Simulation summary

Fe-Co-Ni compound FeCo9Ni2 (P3m1)
functional: PBEsol
remark: without LO-TO splitting
highest Γ-point phonon frequency: 300 cm-1

Ti7W6 (R-3m)
functional: SevenNet-l3i5 (machine-learned potential)
remark: without LO-TO splitting
highest Γ-point phonon frequency: 253 cm-1

ordered Ba0.8Sr0.2Te (R-3m)
functional: PET-MAD-S 1.6 (machine-learned potential)
cell volume per atom: 42 A^3/atom

AgNiSn (F-43m)
functional: LDA
lowest q = 0 optical phonon frequency ν_opt (minus sign if imaginary): 148.1 cm-1

Au2Zn3Ga3 (R32)
functional: r2SCAN
incompressibility: 104 GPa

calcium indium oxide CaIn2O4 (I4/mmm)
functional: r2SCAN+D3(BJ)
effective mass of electrons: 0.23 m_e

WAu5 (P-62m)
functional: rSCAN
DOS within ~0.2 eV of EF: 0.578 states/eV per atom

ordered Rb0.5K0.5CO (Cmcm), -1.5% strain applied along the [010] axis
functional: PBEsol
elastic strain energy: 1.230 meV per atom
tension-positive uniaxial stress: -1.378 GPa

niobium aluminum fluoride NbAlF5 (Immm)
functional: mBEEF
remark: doubtful: it includes the strain energy of another functional's geometry
formation enthalpy: -2.9 eV atom⁻¹

Ga2Al4P5As (P3m1), -1.5% (0001) biaxial strain
functional: PBEsol
cell volume per atom: 20 A^3/atom

Fe-Pt-Cu compound FePt9Cu2 (P4/mmm)
functional: r2SCAN
magnetization M: 0.4 μ_B/atom

Cu2ZrSe2Te (Imm2)
functional: HSEsol
computed smallest direct gap: 1.167 eV